LAK ΔSCF on r2SCAN geometries predicts that an O atom (of a hydroxyl; neighbours Ga at 1.92 Å (which has 4 O), Zn at 2.17 Å (4 O), In at 2.19 Å (6 O); H at 0.989 Å; 0.99 Å from the defect) at interstitial H (charge +1; as a hydroxyl; nearest metals Ga at 2.4 Å, Zn at 2.6 Å, Ga at 2.6 Å, In at 2.7 Å and In at 2.7 Å) in amorphous phase of InGaZnO<sub>4</sub> (270 K/ps quench) (remark: a learned potential made the glass; without the cell's charged background, about 0.2 eV higher per unit of positive charge) has a core-level O 1s binding-energy shift (relative to its element's mean in the defect-free film) of 1.90 eV.